- Ga3Al2P3Sb2 [R3m]: r²SCAN+rVV10 ΔHf -0.36 eV atom⁻¹
- PdSbAs [Pmn2_1]: DFT (r2SCAN) frequency of the lowest Γ-point optical mode (negative values denote imaginary frequencies) 84.06 cm⁻¹
- NaAgPtCl6 [P312]: DFT-PBEsol ΔHf -0.80 eV atom⁻¹
- plattnerite (PbO2), (100) plane strained biaxially by -2.4%: vdW-DF3-opt1 frequency of the lowest Γ-point optical mode (negative values denote imaginary frequencies) 83.10 cm⁻¹
- PbGa2Te4 [Cccm]: PET-OMat-S (machine-learned potential) frequency of the lowest Γ-point optical mode (negative values denote imaginary frequencies) -25.42 cm⁻¹
- Ti3FeIrGa3 [P-6]: AM05 average DOS within approximately ±0.4 eV of the Fermi level 0.573 states/eV per atom
- SnSi5C6 [Pmm2]: DFT (r2SCAN) unit-cell edge length a 3.152 Å, lattice constant b 9.504 Å, length of lattice vector c 4.465 Å, density 4.111 g/cc, avg. NN distance rNN 1.904 Å
- YHfB4 [P6/mmm], 1 + 1 superlattice: DFT (r2SCAN) average DOS within approximately ±0.4 eV of the Fermi level 0.212 states/eV per atom, orientationally averaged unscreened plasma frequency 5.504 eV, basal-plane Drude plasma energy ħω_p 5.727 eV, intraband plasma energy for polarisation parallel to the c axis 5.027 eV, direction-averaged ρλ 12.79 10⁻¹⁶ Ω m², basal-plane ρλ 11.76 10⁻¹⁶ Ω m²
- cubic In2O3, ε_biax = +3% in the (111) plane, all other strains zero: DFT-PBEsol mean biaxial stress (tension positive) 9.119 GPa
- BaS2 [Immm], (010) plane strained biaxially by +1.2%: MACE-MPA-0+D3(BJ) (machine-learned potential) frequency of the lowest Γ-point optical mode (negative values denote imaginary frequencies) 83.78 cm⁻¹
- CaVZnF6 [P312], in the unit cell of SrVZnF6: DFT-PBEsol frequency of the lowest Γ-point optical mode (negative values denote imaginary frequencies) 126.3 cm⁻¹
- LaTiSiGe2 [I-4m2], in the unit cell of LaTiAlGe2: hybrid DFT (HSE06) calculated bandgap 0.00 eV